Calculated properties

When spinel CdS4Y2 in Fd-3m (biaxially strained by +3% in the (001) plane, cell otherwise fixed) is calculated with r2SCAN, the electron effective mass is 0.26 electron masses.
When a nanosheet of ordered W0.5Mo0.5Se2 is calculated with GFN1-xTB (tight binding), the electron effective mass is 0.58 electron masses.
When Ba2O6SnTi in Pmm2 (+1.6% uniaxial strain parallel to [001]) is calculated with PBEsol, the electron effective mass is 0.37 electron masses.
When WMoTe4 in P-6m2 is calculated with LDA, the electron effective mass is 0.45 electron masses.
We ran r2SCAN on a sheet of MoSTe (-1% uniaxial strain along a shortest lattice vector) and found that its electron effective mass is 0.64 electron masses.
When SrSc2HfO6 in Imm2 (+1.5% biaxial strain in the (001) plane) is calculated with r2SCAN+rVV10, the electron effective mass is 1.43 electron masses.
When Bi6PbS10 in R-3m is calculated with PBE+D3(BJ), the electron effective mass is 0.23 electron masses.
We ran LAK on Al2LaO6Sc in R32 (remark: doubtful) and found that its electron effective mass is 2.23 electron masses.